HfZrNb2O8 in Pmm2 | SevenNet-l3i5 (machine-learned potential) | average volume per atom: 10.9 A^3/atom
WMo3 in P2/m, +4.5% uniaxial strain along [100] | rVV10 | average volume per atom: 16.5 A^3/atom